Computed values

| Compound | Space group | Method | E_form [eV/atom] |
|---|---|---|---|
| CsCl-type SmHg | - | PBE | -0.49 |
| ScCrO3 | Pnma | r2SCAN+rVV10 | -3.19 |
| Li9Sm3Hg4 | C2 | r²SCAN | -0.27 |
| Mn2SnBi | P-6m2 | r²SCAN | -0.01 |